Simulation summary

We ran r2SCAN+rVV10 with HSE06 band edges on monolayer Bi<sub>2</sub>Te<sub>2</sub>S stacked on monolayer phosphorene and found that its ΔE<sub>c</sub> (Bi<sub>2</sub>Te<sub>2</sub>S relative to phosphorene) is -1.205 eV.